First-principles data

compound  space group  method  remark  mixing enthalpy with respect to P42/mnm HfO₂ and P42/mnm SiO₂ [meV atom⁻¹]
orthorhombic Hf₃SiO₈  Immm  r²SCAN+rVV10  doubtful: it includes the strain energy of another functional's geometry  111.6
orthorhombic HfSi₃O₈  Immm  SevenNet-l3i5 (machine-learned potential)  doubtful: the cell and its end members may not have kept one structure  150.2